r²SCANh predicts that CdI2-type hafnium(IV) telluride has an a-axis lattice constant of 4.014 Å and a c lattice constant of 6.996 Å. Measurements on it find a = 3.949, c = 6.651 Å (octahedral, metal-rich sample).
r²SCAN+D4 predicts that rock salt nickelous oxide has an a-axis lattice constant of 4.153 Å. In the lab, it shows a = 4.17 Å (rock-salt, paramagnetic phase, approximate).